According to PET-OMat-S (machine-learned potential), Al2CuGaMn2 (I4/mmm, tetragonal) has an energy of formation of -0.2 eV/atom. According to rVV10, C6H4F4Cl2N2 (P-1, triclinic) has a bulk modulus of 12 GPa. According to r²SCAN, CSe2 (Cmce, orthorhombic) (under 3 GPa) has a hole mass (harmonic mean over directions) of 0.463 m_e. At the PBEsol level, NaBaAgTiS4 (I-4) (remark: doubtful) shows a static permittivity of 14. At the rVV10 level, Pd2TeSeO6 (Cm) shows a volume of 15 Å³/atom. At the PBEsol level, NbS5Ta (P4/nmm, tetragonal) shows an elastic constant C44 of 18.09 GPa, a Poisson's ratio (Hill average) of 0.337, a longitudinal speed of sound in a polycrystal of 4.152 km/s, a transverse speed of sound in a polycrystal of 2.059 km/s and an elastic Debye temperature of 235.2 K. According to MACE-MPA-0 (machine-learned potential), Pt2RuSi3Ti3 (P3m1, trigonal) has an elastic constant C44 of 19.36 GPa, a Poisson's ratio (Hill average) of 0.398, a longitudinal speed of sound in a polycrystal of 4.740 km/s, a transverse speed of sound in a polycrystal of 1.952 km/s and an elastic Debye temperature of 255.4 K. According to PBEsol, AlCu3Pt (Imm2, orthorhombic) has a density of states within about 0.2 eV of the Fermi level of 0.311 states/eV per atom, a shear modulus (Hill average) of 64.56 GPa, a Young's modulus (Hill average) of 172.5 GPa, a Poisson's ratio (Hill average) of 0.336, a longitudinal speed of sound in a polycrystal of 4.902 km/s and a transverse speed of sound in a polycrystal of 2.437 km/s.